DFT results

Au3 In1 Mg2 (P4/mmm, tetragonal) / r2SCAN / interband ε2 (3 eV) 4.2 / interband ε2 (5 eV) 3.2
Fe1 Li1 O8 W2 (C2/c, monoclinic) / r2SCAN+U / elastic constant (C11) 197 GPa / elastic constant (C12) 74.2 GPa / elastic constant (C13) 75.0 GPa / elastic constant (C22) 185 GPa / elastic constant (C23) 75.8 GPa / elastic constant (C33) 255 GPa
Pt2Sb (Cmc21) / r2SCAN / resistivity times mean free path along worst axis 19.0 ×10⁻¹⁶ Ω m²
Ba1 Cs2 Cu2 F7 (I4/mmm, tetragonal) / HSE06 / computed band gap 0.56 eV
Al1 Cu1 Ge2 S6 (C2/c, monoclinic) / r2SCAN / electron mass (at 28° from [101]) 0.56 m_e / electron mass (along b) 0.70 m_e / electron mass (at 12° from [10−1]) 1.3 m_e
Au3 Ga7 Yb1 (R-3c, rhombohedral) / r2SCAN / absorption of a small sphere in water (400 to 700 nm) 10 μm²/μm³ / absorption of a small sphere in water (700 to 1350 nm) 3.1 μm²/μm³
Ag1 Au2 Sn8 (C2/m, monoclinic) / r2SCAN / nearest neighbours (Au–Sn) 2.83 Å / nearest neighbours (Ag–Sn) 2.90 Å
Co3 Ir5 (C2/c, monoclinic), Mössbauer hyperfine parameters of 193Ir / r2SCAN / mean isomer shift against Ir metal 0.43 mm/s
Rb2 Re3 S6 (C2/c, monoclinic) / r2SCAN shifted to the HSE06 gap / refractive index at 589 nm (at 10° from a) 2.98 / refractive index at 589 nm (along b) 3.05 / refractive index at 589 nm (at 12° from c) 3.14
Mn4GeSe8 (F-43m) / r2SCAN / mean Bader basin volume (Mn) 11.0 Å³ / mean Bader basin volume (Ge) 18.8 Å³ / mean Bader basin volume (Se) 28.6 Å³
CsTmZnTe3 (Cmcm) / r2SCAN+rVV10 / band centre from the valence band top (filled shells, Te 5s) -10.70 eV / electrons per atom (filled shells, Te 5p) 4.9 / band centre from the valence band top (filled shells, Te 5p) -2.01 eV
hexagonal Mn5Si3 / r2SCAN / interband ε2 (0.5 eV) 47 / interband ε2 (0.75 eV) 29 / interband ε2 (1 eV) 29 / interband ε2 (1.25 eV) 25 / interband ε2 (1.5 eV) 24 / interband ε2 (2 eV) 21